First-principles data

r²SCAN predicts that monoclinic AuBiO$_{2}$ (P2$_{1}$/m) has a compression modulus of 62 GPa.